Compound  System  Method  Remark  Energy of defect formation with the Fermi level at the gap centre [eV]  Energetically most favorable charge state, Fermi level halfway between VBM and CBM [e]
Si  substitutional niobium, with the pure elements as reservoirs  r²SCAN with HSE06 band edges  not checked against measurements  3.12  0.00